hafnium zirconium oxide HfZrO4 (No. 7), Sc_Hf–W_Hf, polar orthorhombic phase, Hf and Zr in alternate (001) planes, charge 0, spin 1/2, about C1 symmetry, nucleus: O with 1 W at 1.94 Å, 1 Hf at 2.23 Å and 1 Zr at 2.23 Å, 1.94 Å from the atom with the most spin by DD-PBE0 on HSE06 geometries → ¹⁷O isotropic hyperfine coupling constant 0.23 MHz, ¹⁷O dipolar hyperfine coupling T (A∥ = a_iso + 2T) -9.07 MHz, oxygen-17 quadrupole coupling constant (QCC) 3.89 MHz, net spin within the atom's Voronoi cell 0.060 electrons